Calculated properties

HfNiGe(100) surface [Pnma, orthorhombic], slab thickness = 12.9 Å / SG4 (remark: doubtful: it includes the strain energy of another functional's geometry) / specific surface energy 2.59 J/m2
Fe4Rh5Zn(110) surface [P4/mmm, tetragonal], slab thickness = 8.4 Å / r²SCAN / specific surface energy 2.14 J/m2
Hf4C2AsSe(11-20) surface [P-6m2, hexagonal], slab thickness = 6.8 Å / rev-vdW-DF2 (remark: doubtful: it includes the strain energy of another functional's geometry) / specific surface energy 2.44 J/m2
K2Pt(311) surface [Fm-3m, cubic], slab thickness = 11.3 Å / PET-MAD-S 1.6 (machine-learned potential) / specific surface energy 0.44 J/m2
CoNiCu2(11-20) surface [R3m, rhombohedral], slab thickness = 5.0 Å / PET-OMat-S (machine-learned potential) / specific surface energy 2.05 J/m2
MgZn4S3Te2(11-20) surface [R3m, rhombohedral], slab thickness = 8.0 Å / GGA-PBEsol / specific surface energy 0.22 J/m2
VRh3(0001) surface [P63/mmc, hexagonal], slab thickness = 8.5 Å / GGA-PBEsol / specific surface energy 2.68 J/m2
HgIn2PbCl4 [C2/m], (010) surface, 6.5 Å film / GGA-PBEsol / specific surface energy 0.24 J/m2
Ta8Sn [I4/mmm], (100) surface, 14.7 Å film / PET-MAD-S 1.6 (machine-learned potential) / specific surface energy 3.16 J/m2
Ca2AlF8 [C2/m], (100) surface, 13.1 Å film / WC (remark: doubtful: it includes the strain energy of another functional's geometry) / specific surface energy 0.56 J/m2
SrRuSi2(100) surface [P21/m, monoclinic], slab thickness = 9.0 Å / GGA-PBEsol / specific surface energy 1.15 J/m2
Au4Cu3 [I4/mmm], (100) surface, 7.3 Å film / EAM (force field) / specific surface energy 1.50 J/m2
HfNi2As2(11-20) surface [P-3m1, trigonal], slab thickness = 5.9 Å / r²SCAN / specific surface energy 1.39 J/m2
SrAuP(11-20) surface [P-6m2, hexagonal], slab thickness = 8.5 Å / r²SCAN / specific surface energy 0.84 J/m2
MnBiS2Br [C2/m], (100) surface, 18.7 Å film / LDA (remark: not the ground state; doubtful: it includes the strain energy of another functional's geometry) / specific surface energy 0.56 J/m2
InGaP2(010) surface [Cm, monoclinic], slab thickness = 10.0 Å / PET-OMat-S+D3(BJ) (machine-learned potential) / specific surface energy 0.88 J/m2
ScPtGaAl(010) surface [Cmc21, orthorhombic], slab thickness = 9.7 Å / HISS (remark: doubtful: it includes the strain energy of another functional's geometry) / specific surface energy 1.64 J/m2
Mg3La3Ir2Au(10-10) surface [P-62m, hexagonal], slab thickness = 6.5 Å / vdW-DF-cx (remark: doubtful: it includes the strain energy of another functional's geometry) / specific surface energy 1.41 J/m2
RhNi2Te6(11-20) surface [P-31m, trigonal], slab thickness = 6.7 Å / optPBE-vdW (remark: doubtful: it includes the strain energy of another functional's geometry) / specific surface energy 0.63 J/m2
NaMg2InSe4(100) surface [I-42m, tetragonal], slab thickness = 6.2 Å / r2SCAN+D3(BJ) / specific surface energy 0.72 J/m2
Zr2MoRh(110) surface [Fm-3m, cubic], slab thickness = 6.9 Å / GGA-PBEsol / specific surface energy 2.31 J/m2
BaPd2Ge [P63/mmc], (11-20) surface, 8.8 Å film / BLYP (remark: doubtful: it includes the strain energy of another functional's geometry) / specific surface energy 0.55 J/m2
MgZr5Zn4(110) surface [P4/mmm, tetragonal], slab thickness = 9.4 Å / r²SCAN / specific surface energy 1.68 J/m2
RuBiSb(100) surface [P21/c, monoclinic], slab thickness = 11.4 Å / r²SCAN / specific surface energy 0.93 J/m2
ScPdGa(001) surface [Pnma, orthorhombic], slab thickness = 15.0 Å / LDA (remark: doubtful: it includes the strain energy of another functional's geometry) / specific surface energy 2.06 J/m2
RhCu5(100) surface [Cmmm, orthorhombic], slab thickness = 7.3 Å / r2SCAN+SOC (remark: doubtful: it includes the strain energy of another functional's geometry) / specific surface energy 1.89 J/m2
Pt4NiAg(101) surface [P4/mmm, tetragonal], slab thickness = 8.0 Å / MACE-MPA-0 (machine-learned potential) / specific surface energy 1.71 J/m2
MgCd2S3(10-10) surface [P-3m1, trigonal], slab thickness = 6.5 Å / GGA-PBEsol / specific surface energy 0.92 J/m2
RuPdGeSi(010) surface [Pmn21, orthorhombic], slab thickness = 11.3 Å / rev-vdW-DF2 (remark: doubtful: it includes the strain energy of another functional's geometry) / specific surface energy 2.17 J/m2
LaPtPdGa2 [P4/nmm], (100) surface, 6.5 Å film / mBEEF (remark: doubtful: it includes the strain energy of another functional's geometry) / specific surface energy 1.15 J/m2
Li2MgIn(110) surface [Fm-3m, cubic], slab thickness = 9.4 Å / rMS-RPBEl (remark: doubtful: it includes the strain energy of another functional's geometry) / specific surface energy 0.64 J/m2
V(001) surface [Pm-3n, cubic], slab thickness = 11.2 Å / r2SCAN+D3(BJ)-ATM / specific surface energy 3.15 J/m2 [experiment: V (bcc, Im-3m): mean surface energy = 2.5 J/m²]